[DFT-PBEsol] Re5Fe (Cmmm), on the lattice of Mn5Fe (remark: doubtful: two programs disagree under PBEsol): density of states N(E) averaged over approximately E_F ± 0.2 eV = 0.729 states/eV per atom
[WC] Ni2CoHf3Si3 (P3m1), ε_[0001] = +4.5%, uniaxial: density of states N(E) averaged over approximately E_F ± 0.2 eV = 0.650 states/eV per atom
[DFT (r2SCAN)] V5Te4 (I4/m), at 6 GPa (remark: doubtful: the run may have ended in a false, metastable or unconverged electronic or spin state): density of states N(E) averaged over approximately E_F ± 0.2 eV = 0.484 states/eV per atom, degree of spin polarisation around E_F = -29.75 %, highest spin moment of any atom = 0.293 Bohr magnetons
[DFT-PBEsol] V2Fe2Co3 (R3m), on the lattice of Mn2Fe2Co3: density of states N(E) averaged over approximately E_F ± 0.2 eV = 1.478 states/eV per atom, degree of spin polarisation around E_F = 0.95 %, highest spin moment of any atom = 1.909 Bohr magnetons
[DFT (r2SCAN)] ordered Ta2In0.5Ga0.5 (C2/m) (remark: doubtful: the average over energy may be far from the value at the Fermi level itself, and can even change the other way): density of states N(E) averaged over approximately E_F ± 0.2 eV = 0.780 states/eV per atom
[r2SCAN+D3(BJ)] V2CoS6 (C2/m): density of states N(E) averaged over approximately E_F ± 0.2 eV = 0.638 states/eV per atom
[DFT (LDA)] CuMo (R-3m): density of states N(E) averaged over approximately E_F ± 0.2 eV = 0.735 states/eV per atom, average electron speed at the Fermi level = 5.808 10⁵ m/s
[r2SCAN+rVV10] W2NbS6 (Cm): density of states N(E) averaged over approximately E_F ± 0.2 eV = 0.307 states/eV per atom
[r2SCAN+SOC] Mo8Nb (I4/mmm), (001) biaxial strain, ε = +1%: density of states N(E) averaged over approximately E_F ± 0.2 eV = 0.531 states/eV per atom
[hybrid DFT (HSE06)] Co2IrSc (P4/mmm) (remark: doubtful: a missing or small moment may come from starting with too little spin, or none): density of states N(E) averaged over approximately E_F ± 0.2 eV = 0.727 states/eV per atom, average electron speed at the Fermi level = 4.622 10⁵ m/s
[SCAN] Pd2LaMg (R-3m): density of states N(E) averaged over approximately E_F ± 0.2 eV = 0.407 states/eV per atom, average electron speed at the Fermi level = 5.592 10⁵ m/s
[DFT (LDA)] FeLa3Mg (Pm-3m): density of states N(E) averaged over approximately E_F ± 0.2 eV = 1.088 states/eV per atom
[vdW-DF-cx] Fe3Cr (Pmmn): density of states N(E) averaged over approximately E_F ± 0.2 eV = 1.296 states/eV per atom
[r2SCAN+rVV10] GeC (Imm2): density of states N(E) averaged over approximately E_F ± 0.2 eV = 0.203 states/eV per atom
[hybrid DFT (HSE06)] Al3NiPd2Zr3 (P-62m): density of states N(E) averaged over approximately E_F ± 0.2 eV = 0.222 states/eV per atom
[HISS] fluorite-type In2Au, applied [001]–[110] shear of +1.8% (remark: doubtful: the k-mesh, or the interpolation on it, may be too coarse): density of states N(E) averaged over approximately E_F ± 0.2 eV = 0.288 states/eV per atom, average electron speed at the Fermi level = 14.11 10⁵ m/s
[LDA (VWN)] D022 TaPd3 (I4/mmm): density of states N(E) averaged over approximately E_F ± 0.2 eV = 0.370 states/eV per atom, average electron speed at the Fermi level = 5.190 10⁵ m/s
[HSE12s] AlAuB4 (P6/mmm), at 3 GPa: density of states N(E) averaged over approximately E_F ± 0.2 eV = 0.098 states/eV per atom
[DFT (LDA)] Nb2N (diniobium nitride) (I41/amd), with the lattice vectors of Mo2N: density of states N(E) averaged over approximately E_F ± 0.2 eV = 0.458 states/eV per atom
[DFT (r2SCAN)] ReMnB8 (P2/m): density of states N(E) averaged over approximately E_F ± 0.2 eV = 0.205 states/eV per atom, degree of spin polarisation around E_F = -0.28 %, arithmetic mean of the Voigt and Reuss shear moduli = 234.9 GPa, Young's modulus (Voigt–Reuss–Hill average) = 554.1 GPa, highest spin moment of any atom = 0.845 Bohr magnetons, Poisson's ratio (Voigt–Reuss–Hill average) = 0.179
[DFT (r2SCAN)] Pd3Ba2O5 (Cmmm): density of states N(E) averaged over approximately E_F ± 0.2 eV = 0.560 states/eV per atom
[BEEF-vdW] HfTi4N5 (I4/mmm), +0.75% uniaxial strain along [110]: density of states N(E) averaged over approximately E_F ± 0.2 eV = 0.440 states/eV per atom
[DFT (LDA)] HfTa2C (Cmmm), +1% uniaxial strain along [100]: density of states N(E) averaged over approximately E_F ± 0.2 eV = 0.510 states/eV per atom, average electron speed at the Fermi level = 4.087 10⁵ m/s
[DFT (r2SCAN)] TaHfSe4 (P-3m1): density of states N(E) averaged over approximately E_F ± 0.2 eV = 0.389 states/eV per atom
[vdW-DF3-opt1] HfSc2CdO6 (P-6m2): density of states N(E) averaged over approximately E_F ± 0.2 eV = 0.105 states/eV per atom
[DFT (LDA)] Hf5TeS3 (Cm): density of states N(E) averaged over approximately E_F ± 0.2 eV = 0.504 states/eV per atom
[HISS+SOC] ZnCo2W (P4/mmm), (001) in-plane biaxial strain of -2.4%, no out-of-plane cell relaxation: density of states N(E) averaged over approximately E_F ± 0.2 eV = 0.399 states/eV per atom, average electron speed at the Fermi level = 6.843 10⁵ m/s
[DFT (LDA)] Pt3Ir (Pm-3m) (remark: doubtful): density of states N(E) averaged over approximately E_F ± 0.2 eV = 1.506 states/eV per atom, average electron speed at the Fermi level = 3.347 10⁵ m/s
[v2-sregTM] Ni4LaSi (Cmmm), with the lattice vectors of LaNi4Co: density of states N(E) averaged over approximately E_F ± 0.2 eV = 0.634 states/eV per atom
[HSE12s] Pd6ZrLa (P4/mmm): density of states N(E) averaged over approximately E_F ± 0.2 eV = 0.167 states/eV per atom
[mBEEF] Ga4NAs2P (R3m): density of states N(E) averaged over approximately E_F ± 0.2 eV = 0.053 states/eV per atom
[HSEsol] CoGe (cobalt monogermanide) (P6/mmm): density of states N(E) averaged over approximately E_F ± 0.2 eV = 0.223 states/eV per atom